Calculated properties

crystal & symmetry & system & functional & remark & result \\
\hline
FeMg2O6Ta & R3 & - & PBEsol+DMFT & not the ground state & largest lasting magnetic moment of any d shell in the paramagnetic regime 4.711 μB; max. instantaneous d moment 4.739 μB \\
AgNiZn4 & C2/m & - & PBEsol+DMFT & - & largest lasting magnetic moment of any d shell in the paramagnetic regime 0.049 μB; max. instantaneous d moment 0.862 μB; quasi-particle mass in units of the bare band mass 1.106 \\
AlCo3Sc2 & R-3m & B_i (q = 0), 24 atoms per supercell & PBEsol+DMFT & - & largest lasting magnetic moment of any d shell in the paramagnetic regime 0.222 μB; max. instantaneous d moment 1.418 μB \\
CrRu2 & P63/mmc & (10-10) surface, 10.7 Å film & PBEsol+DMFT & - & largest lasting magnetic moment of any d shell in the paramagnetic regime 2.824 μB; max. instantaneous d moment 3.325 μB \\
D022 Pt3V & - & Ir_Pt (site 2 of 2), 1 out of 24 & PBEsol+DMFT & - & largest lasting magnetic moment of any d shell in the paramagnetic regime 0.630 μB; max. instantaneous d moment 1.968 μB \\
Co16Hf3Ru4Zr & P-43m & - & PBEsol+DMFT & - & largest lasting magnetic moment of any d shell in the paramagnetic regime 0.609 μB; max. instantaneous d moment 1.569 μB; quasi-particle mass in units of the bare band mass 1.802 \\
Co2Ga3Mn & P4/mmm & Vac_Co (q = 0), 24 atoms per supercell & PBEsol+DMFT & - & largest lasting magnetic moment of any d shell in the paramagnetic regime 2.882 μB; max. instantaneous d moment 3.197 μB \\
half-Heusler HfRuSb & - & - & PBEsol+DMFT & - & largest lasting magnetic moment of any d shell in the paramagnetic regime 0.120 μB; max. instantaneous d moment 1.435 μB; quasi-particle mass in units of the bare band mass 1.068 \\
Co2FePt & I-4m2 & (100) face, slab thickness = 3.6 Å & PBEsol+DMFT & - & largest lasting magnetic moment of any d shell in the paramagnetic regime 2.897 μB; max. instantaneous d moment 2.996 μB \\
ZrNiGe & P63mc & (10-10) surface, 3.5 Å film & PBEsol+DMFT & - & largest lasting magnetic moment of any d shell in the paramagnetic regime 0.186 μB; max. instantaneous d moment 1.016 μB; quasi-particle mass in units of the bare band mass 1.261 \\
Fe4Co3 & I4/mmm & (001) surface, 9.8 Å film & PBEsol+DMFT & - & largest lasting magnetic moment of any d shell in the paramagnetic regime 2.794 μB; max. instantaneous d moment 2.920 μB \\
CoCu3Ni & Cm & - & PBEsol+DMFT & - & largest lasting magnetic moment of any d shell in the paramagnetic regime 0.996 μB; max. instantaneous d moment 1.645 μB; quasi-particle mass in units of the bare band mass 2.590 \\